Calculated properties

Calculations on the reaction Ru(CH2CHCH2)2(cod)* → Ru(CH2CHCH2)(cod)* + CH2CHCH2* on Ru(0001) precovered with 1.9 CH2CHCH2 per nm² (1.59 nm² cell, cod: 1,5-cyclooctadiene) with RPBE//rev-vdW-DF2 (remark: the path may rise further; a lower path may have been missed; any barrier to entering the layer is left out; only an estimate, as no saddle converged) yield a transition-state energy relative to the gas-phase reactant of 1.46 eV.
Calculations on O on C's site next to Sn on C's site in C (Fd-3m) (charge -1, spin 1/2, about C1 symmetry, nucleus: C with 3 C at 1.48 to 1.54 Å and 1 Sn at 2.22 Å, 2.97 Å from the atom with the most spin) with HSE yield a carbon-13 contact hyperfine coupling of 25.7 MHz, a dipolar ¹³C hyperfine coupling constant T (A∥ = a_iso + 2T) of 4.78 MHz, a Voronoi spin population of the atom of 0.038 electrons, a local s-channel spin population (PAW-sphere projection) of 0.004 electrons and a PAW-sphere p spin population of the atom of 0.024 electrons.
With GGA-PBEsol, we obtain for the band of the bend of GeH bonded to Ge and two Si (the higher in wavenumber of 2 such; one mode per cell) at the reacting site after the step O-H* + MoO2Cl2 → O-MoO2Cl* + HCl on Si0.5Ge0.5(100) with OH at each dimer's Si site and H at its Ge site, arranged on alternate sides of the dimer row (1.2 nm² surface cell) (remark: not checked against measurements; one random arrangement of the alloy; the product may have lower forms; rough, from few k-points) an infrared intensity per cell, sum of the two in-plane polarizations of 140 km/mol.
With r²SCAN, we obtain for an O atom (bonded to 3 Ga; 3.27 Å from the defect) at interstitial H (charge +1; as a hydroxyl; nearest metals Ga at 2.5 Å, Ga at 2.5 Å, Ga at 2.8 Å, Ga at 2.9 Å and Ga at 3.2 Å) in Ga2O3 with an amorphous structure (remark: not checked against measurements; a learned potential made the glass; includes a lasting rearrangement of the glass; without the cell's charged background, about 0.2 eV higher per unit of positive charge; with the core hole its sign may differ) an initial-state O 1s core-level binding energy shift relative to the O average in the defect-free film of 0.20 eV and a defect-induced initial-state shift in the O 1s binding energy of the same atom of 0.04 eV.
Calculations on Sr on Al's site in AlSb (F-43m) (with the pure elements as reservoirs) with HSE (remark: not checked against measurements) yield an E_form (E_F at midgap) of 0.73 eV, a favoured charge state with the Fermi energy at the middle of the band gap of -1 e, a ΔE_f(q = 0) with the Fermi energy at the VBM of 1.05 eV and a ΔE_f(q = -1) with the Fermi energy at the VBM of 1.61 eV.
Calculations on an O atom (bonded to 4 Zn; 2.86 Å from the defect) at interstitial H (charge -1; as H on metal; nearest metals Zn at 1.6 Å, Zn at 1.7 Å, Zn at 2.8 Å, Zn at 3.1 Å and Zn at 3.2 Å) in gallium zinc oxide (amorphous, 1 Ga per 5 Zn) with HSE06 on r2SCAN geometries (remark: such values missed their lab check; a learned potential made the glass; usually not the lowest form at this charge; includes a lasting rearrangement of the glass) yield a ¹⁷O quadrupole coupling C_Q (eQV_zz/h) of -1.60 MHz.
Calculations on interstitial H near the interface of HfO2 on GaN(0001) (4.6 Å into the amorphous HfO2 from interface 2, the N face, (000-1), of GaN against HfO2, bonded to 1 O at charge +1, bonded to 3 Hf at charge -1) with HSE (remark: one site in one model; the H stays a proton, with its electrons on the stack's own atoms; not converged with the cell's size; this method missed its lab check) yield an effective correlation energy U for defect charge q = 0 of -1.92 eV.
With rev-vdW-DF2 on r2SCAN+rVV10 geometries, we obtain for one NH3 molecule in a-SiO_x with x = 1.5 (simulation cell: Si44O66) (at one cell's bottleneck, in a ring of 7 Si and 5 O atoms, centred 1.57 Å from the nearest atom of the undisturbed glass, closest contact H to O 1.80 Å) (remark: not checked against measurements; the glass is a bond-switching model; for the intact gas, which may also react with the glass; a lower path may be missing) a permeation activation energy E_P (maximum along the most favorable pathway through the glass, measured from the free gas) of 0.85 eV and a bottleneck energy of the easiest diffusion path through the glass, relative to the most stable site of 1.47 eV.
With optB88-vdW//rev-vdW-DF2, we obtain for the reaction H2O2* → 2 OH* on Rh(111) precovered with 1.9 (EtCp) per nm² (1.57 nm² cell) (remark: the same calculation in rev-vdW-DF2 missed its lab check on clean surfaces' barriers; the clean surface's cell may differ in width; the clean surface's value is doubtful; the top lies below the separated reactants or products) a transition-state destabilisation relative to the clean surface, both energies referenced to the gas (positive = less stable) of -0.13 eV.
Calculations on TaI5 + (CH3)3CNH2 → Ta((CH3)3CNH)I4 + HI (protonolysis, gas phase) with PBE0-D3(BJ)//ωB97X-D3(BJ) (remark: the same calculation in ωB97M-V missed its lab check on transition metals' reaction enthalpies) yield a 298 K reaction enthalpy of 4.8 kJ/mol.
With HSE06 ΔSCF on r2SCAN+rVV10 geometries, we obtain for a C atom (bonded to 2 H, O and C) of intact adsorbed EtOH on clean anatase-TiO2(101) slab (at a coverage of 0.86/nm²) a C 1s BE (vs. E_vac of the adsorbate-free surface, one-point calibration to experiment) of 292.26 eV.
Calculations on the gas-phase dissociative ionization e⁻ + AsCl2(NHtBu) → AsCl2⁺ + NHtBu + 2 e⁻ with CCSD(T)//ωB97X-D3(BJ) (remark: not checked against measurements) yield an E_th (thermochemical, 0 K) of 11.49 eV.
With PBEsol ΔSCF on r2SCAN+rVV10 geometries, we obtain for an O atom (in HO2; bonded to H and O; donating an H bond to O) of reacted O3 (split into OH (with H from the slab, on Si) and HO2 (with H from the slab, on Si)) on α-cristobalite SiO2(101) with 4.9 Si-H sites per nm² (at a coverage of 0.61/nm²) (remark: not checked against measurements; other products may be lower; less sure, as electrons probably drifted into a level that the hole pulls down) an oxygen 1s core-level binding-energy shift relative to O bonded to 2 O in gaseous O3 of -7.92 eV.
Calculations on a Zn atom (in C2H5Zn; bonded to C, and to O of the surface) of the adsorbed product of the step ZnEt2 → ZnEt* + Et* on bare wurtzite ZnO(10-10) (coverage 0.75 per nm²) with r2SCAN ΔSCF on r2SCAN+rVV10 geometries (remark: its lab check passed, but had no case like this; the product may have lower forms) yield a XPS chemical shift of Zn 2p3/2 from the substrate component of 1.51 eV, an initial-state component of the Zn 2p3/2 binding energy shift with respect to the substrate line of 1.78 eV and a final-state contribution to the Zn 2p3/2 core-level shift relative to the substrate peak of -0.27 eV.
With r²SCAN, we obtain for Ru on Ga's site in zinc-blende GaAs (F-43m) (in its lowest form at each charge) a triply degenerate eigenvalue of the elastic dipole tensor (q = +1, E_F = E_v, > 0 for dilatation of the crystal) of -1.1 eV.
Calculations on interstitial hydrogen in amorphous indium hafnium zinc oxide (In:Hf:Zn = 3:1:2) (averaged over sites, Fermi level at E_C, chemical potential from ½H2) with HSE06 (relaxed in HSE06) (remark: a learned potential made the glass; not checked against measurements; some of its traps are shallow in r2SCAN, and may ionise in a larger cell) yield an E_f (q = -1) of 0.33 eV.